According to DFT-PBEsol, Ra2AsI (R-3m) (-1% uniaxial strain parallel to [11-20]) (remark: doubtful) has a total (electronic + ionic) dielectric constant of 13.7. At the DFT-r2SCAN level, CdThNAs (R-3m) shows a calculated minimum vertical band gap of 0.937 eV. At the DFT-r2SCAN level, ordered Sr0.5Ca0.5SnTe0.5S1.5 (Pm) shows a ρ of 4.247 g/cc, a ⟨dNN⟩ of 2.760 angstrom, an a of 7.520 angstrom, a b-axis length of 4.199 angstrom, a lattice constant c of 7.679 angstrom and a conventional unit-cell parameter β of 108.3 deg. At the GFN1-xTB (tight binding) level, 2H-SiC (P63mc) (+3% shear deformation between [1-100] and [0001]) shows an E(ε) − E(0) of 3.410 meV atom⁻¹ and a shearing stress (τ) of 3.213 GPa. At the MACE-MPA-0 (machine-learned potential) level, AlCa3O (Pm-3m) (-0.5% uniaxial strain parallel to [110]) shows a lowest zone-centre optic mode frequency (negative when imaginary) of 123.4 cm^-1. At the DFT-r2SCAN level, C15 Co2Nb (+3% uniaxial deformation along [111], cell otherwise fixed) shows an electronic density of states near the Fermi level (within about 0.2 eV) of 1.539 states/eV per atom, an E(ε) − E(0) of 14.60 meV atom⁻¹ and a σ (uniaxial, tension positive) of 11.76 GPa. At the r2SCAN+D3(BJ)-ATM level, Ca3NF3 (P21/m) shows a volume of 15.0 A^3/atom. According to DFT-PBEsol, GaCuV2 (P4/mmm) has an intrinsic resistivity at 300 K of 17.8 μΩ-cm.